DFT results

Q: What does RPBE give for the (100) surface plane of Rh<sub>3</sub>PbGe<sub>2</sub> in P2<sub>1</sub>/c, monoclinic?
A: The adsorption energy of H by RPBE is -0.12 eV, the adsorption energy of CH3 by RPBE is 1.19 eV and the adsorption energy of H less that of CH3 by RPBE is -1.30 eV.

Task: estimate the RPBE result for the (100) surface plane of Tb<sub>3</sub>SnC in Pm-3m, cubic.
Answer: adsorption energy of H by RPBE -0.68 eV, adsorption energy of N by RPBE -1.28 eV and adsorption energy of H less that of N by RPBE 0.60 eV

Task: estimate the RPBE result for the (001) surface of NbSiAs in P4/nmm.
Answer: adsorption energy of H by RPBE 0.24 eV, adsorption energy of CH3 by RPBE 0.83 eV and adsorption energy of H less that of CH3 by RPBE -0.59 eV

Q: What does RPBE give for the (0001) surface plane of MgNb<sub>2</sub>B<sub>5</sub> in R-3m, rhombohedral?
A: The adsorption energy of H by RPBE is -0.07 eV, the adsorption energy of CH3 by RPBE is 1.13 eV and the adsorption energy of H less that of CH3 by RPBE is -1.20 eV.

Task: estimate the RPBE result for the (0001) surface of Ni9Bi3As8 in R-3m.
Answer: adsorption energy of H by RPBE 0.58 eV

Q: What does RPBE give for the (101) surface of PtCdSi in P4/nmm?
A: The adsorption energy of H by RPBE is -0.15 eV, the adsorption energy of CO by RPBE is -0.28 eV and the adsorption energy of H less that of CO by RPBE is 0.13 eV.

Task: estimate the RPBE result for the (107) surface of La3Au4Ge4 in Immm.
Answer: adsorption energy of H by RPBE -0.31 eV

Q: What does RPBE give for the (10-11) surface plane of Mg<sub>2</sub>NiZn<sub>3</sub> in R-3m, rhombohedral?
A: The adsorption energy of H by RPBE is -0.11 eV, the adsorption energy of CO by RPBE is -1.24 eV and the adsorption energy of H less that of CO by RPBE is 1.14 eV.

Task: estimate the RPBE result for the (10-10) surface plane of beta-Pd<sub>2</sub>As.
Answer: adsorption energy of H by RPBE -0.01 eV, adsorption energy of S by RPBE -0.59 eV and adsorption energy of H less that of S by RPBE 0.58 eV

Q: What does RPBE give for the (10-11) surface plane of Pt<sub>3</sub>AuBi<sub>8</sub> in R-3, rhombohedral?
A: The adsorption energy of H by RPBE is 0.13 eV, the adsorption energy of OH by RPBE is 0.67 eV and the adsorption energy of H less that of OH by RPBE is -0.54 eV.

Task: estimate the RPBE result for the (210) surface plane of ThCoSn in Pnma, orthorhombic.
Answer: adsorption energy of H by RPBE -0.48 eV, adsorption energy of O by RPBE -2.04 eV and adsorption energy of H less that of O by RPBE 1.56 eV

Q: What does RPBE give for the (112) surface of TbRe2SiC in Cmcm?
A: The adsorption energy of H by RPBE is -0.83 eV.

Q: What does RPBE give for the (010) surface plane of Ca<sub>3</sub>NiCu<sub>2</sub> in C2/c, monoclinic?
A: The adsorption energy of H by RPBE is -0.35 eV, the adsorption energy of N by RPBE is -0.14 eV and the adsorption energy of H less that of N by RPBE is -0.22 eV.

Task: estimate the RPBE result for the (112) surface plane of UPt<sub>3</sub> in I4/mmm, tetragonal.
Answer: adsorption energy of H by RPBE -0.31 eV, adsorption energy of CO by RPBE -0.94 eV and adsorption energy of H less that of CO by RPBE 0.63 eV

Q: What does RPBE give for the (110) surface plane of L21 Co<sub>2</sub>TiGe?
A: The adsorption energy of H by RPBE is -0.68 eV, the adsorption energy of N by RPBE is -1.38 eV and the adsorption energy of H less that of N by RPBE is 0.70 eV.

Q: What does RPBE give for the (001) surface plane of HfVP in I4/mmm, tetragonal?
A: The adsorption energy of H by RPBE is -0.38 eV.